When AgBSe2 (Cc, monoclinic) is calculated with r2SCAN+D3(BJ), the reciprocal of the direction-averaged inverse hole effective mass is 0.740 m0. We ran SOGGA on titanium orthosilicate (I4_1md, tetragonal) and found that its reciprocal of the direction-averaged inverse hole effective mass is 1.519 m0. We ran vdW-DF3-opt2 on SiGeC3 (Cm, monoclinic) and found that its reciprocal of the direction-averaged inverse hole effective mass is 0.337 m0. When ZnAg2SiTe4 (I-42m) is calculated with EV93, the reciprocal of the direction-averaged inverse hole effective mass is 0.212 m0. We ran MVS on W2O2I5Br3 (P1, triclinic) (remark: doubtful) and found that its reciprocal of the direction-averaged inverse hole effective mass is 0.839 m0. We ran WC on ZnAlAsS (R3m, rhombohedral) and found that its reciprocal of the direction-averaged inverse hole effective mass is 0.271 m0, its G_VRH is 34.37 GPa, its E_Hill is 88.72 GPa, its elastic constant C11 is 123.7 GPa and its elastic constant C12 is 46.74 GPa. When CsNaS (R-3m, rhombohedral) is calculated with TASK (remark: doubtful), the reciprocal of the direction-averaged inverse hole effective mass is 6.960 m0. When Ra3Sr3S2O4 (P-1, triclinic) is calculated with r2SCAN+D3(BJ) (remark: doubtful), the reciprocal of the direction-averaged inverse hole effective mass is 1.026 m0. When AgGa2PTe2 (I-4m2, tetragonal) is calculated with rMGGAC (remark: doubtful), the reciprocal of the direction-averaged inverse hole effective mass is 0.301 m0. We ran DFT-PBEsol on ScAlSi2O7 (C2, monoclinic) (remark: doubtful) and found that its reciprocal of the direction-averaged inverse hole effective mass is 2.726 m0. When KRbMg2Bi2 (P4mm, tetragonal) is calculated with LAK (remark: doubtful), the reciprocal of the direction-averaged inverse hole effective mass is 0.422 m0. We ran rVV10 on Hf2ThO3I6 (Cm, monoclinic) and found that its reciprocal of the direction-averaged inverse hole effective mass is 0.406 m0, its G_VRH is 17.51 GPa, its E_Hill is 46.73 GPa, its highest Gamma-point phonon wavenumber of the calculated cell is 448.0 cm-1, its enthalpy of mixing ΔH_mix from the R3m end members ThOI2 and HfOI2 is 14.66 meV atom⁻¹ and its ν_VRH is 0.334. When KNa2P (Fm-3m) is calculated with DFT (LDA), the reciprocal of the direction-averaged inverse hole effective mass is 0.318 m0, the G_VRH is 18.04 GPa, the E_Hill is 44.83 GPa, the elastic constant C11 is 48.22 GPa and the elastic constant C12 is 19.44 GPa. When Rb2PbSe2O8 (R-3m, rhombohedral) is calculated with DFT-PBEsol, the reciprocal of the direction-averaged inverse hole effective mass is 2.773 m0, the G_VRH is 17.29 GPa, the E_Hill is 45.13 GPa, the elastic constant C11 is 62.16 GPa and the elastic constant C12 is 32.42 GPa. When MgZn2SSe2 (Cmc21) is calculated with BLYP, the reciprocal of the direction-averaged inverse hole effective mass is 0.447 m0. We ran r2SCAN+D4 on MgK2ZnH6 (Fm-3m, cubic) and found that its reciprocal of the direction-averaged inverse hole effective mass is 0.500 m0 and its highest Gamma-point phonon wavenumber of the calculated cell is 1399 cm-1. When BaLa2TiO6 (C2/m, monoclinic) is calculated with DFT (r2SCAN), the reciprocal of the direction-averaged inverse hole effective mass is 1.779 m0. When K2BaMoWO8 (R3m, rhombohedral) is calculated with optB86b-vdW (remark: doubtful), the reciprocal of the direction-averaged inverse hole effective mass is 4.615 m0. We ran N12 on Fe2AsPTe2 (P-1, triclinic) (remark: doubtful) and found that its reciprocal of the direction-averaged inverse hole effective mass is 1.442 m0. We ran hybrid DFT (HSE06) on SrNiSO6 (P312) (remark: doubtful) and found that its reciprocal of the direction-averaged inverse hole effective mass is 2.816 m0. When KLiO (P4/nmm, tetragonal) is calculated with TPSS (remark: doubtful), the reciprocal of the direction-averaged inverse hole effective mass is 2.065 m0. We ran DFT-PBEsol on CuHg2ScTe4 (Cm, monoclinic) and found that its reciprocal of the direction-averaged inverse hole effective mass is 0.592 m0, its G_VRH is 9.47 GPa, its E_Hill is 26.39 GPa, its ν_VRH is 0.393 and its speed of sound (longitudinal, polycrystalline) is 2.837 km/s. We ran DFT (r2SCAN) on Rb2MgICl3 (Immm) and found that its reciprocal of the direction-averaged inverse hole effective mass is 1.315 m0 and its highest Gamma-point phonon wavenumber of the calculated cell is 250.4 cm-1. We ran BEEF-vdW on KAcSeTe (R3m, rhombohedral) and found that its reciprocal of the direction-averaged inverse hole effective mass is 0.608 m0.